Simulation summary

Calculations on a neutral In vacancy (VIn) (site 2 of 2) in YScInN3 (C2) (vs. pure elements, 48 atoms/cell) with DFT-HSE06 (remark: doubtful: it includes the strain energy of another functional's geometry) yield a defect formation enthalpy ΔH_f of 6.52 eV.
With BEEF-vdW, we obtain for substitutional Lu on the Y site (LuY) in Y3Rh2NiIn3 (P31m) (1 of 9 replaced) (remark: doubtful: it includes the strain energy of another functional's geometry) an energy of substitution of 0.16 eV.
With vdW-DF2, we obtain for Cd substituting for Pd in CaPd2Au4 (I4/mmm) (1 in 8) (remark: doubtful: it includes the strain energy of another functional's geometry) an energy of substitution of -0.39 eV.
With DFT-r2SCAN, we obtain for Mg2Cd2S3Se (Pmmm) an average distance between Mg and its 6 nearest neighbours of 2.708 angstrom.
Calculations on Rb2GeClI3 (Immm) with DFT-r2SCAN yield a cell volume per atom of 40.8 Å³ per atom.
With DFT-PBEsol, we obtain for SrSnZnSb2 (Cmc2_1) a cell volume per atom of 28.2 Å³ per atom.
Calculations on the (100) Mg2Cd2ZnS5 surface (Imm2) (8.0 Å slab) with r2SCAN+D3(BJ)-ATM yield an electron affinity χ of 3.62 eV.
With SevenNet-0 (machine-learned potential), we obtain for In2Al2Se3S (Cm) a highest Γ-point phonon frequency of the simulation cell of 437.0 cm-1.
Calculations on the (010) BaScAuSe3 surface (P2_1/m) (6.1 Å slab) with TASK yield a computed band-gap energy of 1.70 eV.
Calculations on NbRuCu (I4mm) with SevenNet-l3i5 (machine-learned potential) yield an E_form of -0.21 eV/atom.
With PET-OMAD-S+D3(BJ) (machine-learned potential), we obtain for a neutral N vacancy (VN) (site 4 of 4) in YSc4GaN6 (P2/m) (vs. pure elements, 24 atoms/cell) a defect formation enthalpy ΔH_f of 4.43 eV.
Calculations on the (100) La4Cu2O surface (I4/mmm) (7.4 Å slab) with DFT-HSE06 (remark: doubtful: it includes the strain energy of another functional's geometry) yield a surface energy of 0.90 J m⁻².
With r2SCAN+rVV10, we obtain for an atomically thin sheet of CoSe (cobalt monoselenide) (R-3m) (2-layer slab) a WF of 4.51 eV.
With DFT-r2SCAN, we obtain for the (010) BeHgZnTe3 surface (Imm2) (4.3 Å slab) a surface energy of 0.21 J m⁻².
With DFT-r2SCAN, we obtain for Hf substituting for Y (next to 6 S) in Y3SeS2 (P-3m1) (1 in 12) a lattice constant a of 3.941 angstrom, a unit-cell parameter c of 9.643 angstrom, an avg. dopant–NN distance (6 neighbors) of 2.670 angstrom and a change in cell volume per atom of -1.786 %.
Calculations on substitutional Sn on the Te site (SnTe) in zinc-blende magnesium telluride (1 of 27 replaced) with B1WC (remark: doubtful: the run may have ended in a false, metastable or unconverged electronic or spin state) yield a computed largest spacing between adjacent energy levels near the Fermi level of 1.013 eV. In experiments on undoped MgTe (zincblende, F-43m), the band gap is 3.4 eV (direct, low temperature).
Calculations on the (010) Sc6AsS5 surface (C2/m) (16.5 Å slab) with DFT-HSE06 (remark: doubtful: it includes the strain energy of another functional's geometry) yield a surface energy of 1.01 J m⁻².
Calculations on a neutral Ge interstitial in Sr2Cu4GeP3 (P-4m2) (40-atom cell) with r2SCAN+SOC yield an electronic DOS in a window of about ±0.4 eV centered on the Fermi energy of 0.281 states/eV per atom.
Calculations on the (110) surface of Au8Ag3Ga2 (Cmmm) (20.9 Å film) with PET-OMat-S (machine-learned potential) yield a surface energy of 0.67 J m⁻².
With DFT (LDA), we obtain for substitutional In on the Zn site (InZn) (site 2 of 2) in BeZn4S5 (I-4m2) (1 of 20 replaced) (remark: doubtful: the moment doesn't fit the electron count, so bands are partly filled on this k-mesh) a total magnetic moment per cell of 0.787 Bohr magnetons and a largest local spin magnetic moment μ_spin of 0.150 Bohr magnetons.
Calculations on a neutral Cu self-interstitial (Cu_i) in Ag8Cu (P-3m1) (36-site supercell) with DFT-r2SCAN yield a max. displacement of host atoms of 1.367 angstrom.
Calculations on the (010) RbSbS2 surface (P-1) (9.2 Å slab) with vdW-DF-cx yield a computed band-gap energy of 1.88 eV.
With DFT-PBEsol, we obtain for MgZrIrAl (F-43m) a lowest optical phonon frequency at Γ (imaginary shown as negative) of 150.8 cm-1, an average ε_∞ of 19.24, a static refractive index n(0) averaged over directions of 4.387 and a Δn (n_e − n_o) of 0.000.
Calculations on substitutional Al on the Nb site (AlNb) in zeta-diniobium pentoxide (1 of 8 replaced) with r2SCAN+rVV10 (remark: doubtful: it includes the strain energy of another functional's geometry) yield an energy of substitution of 4.47 eV.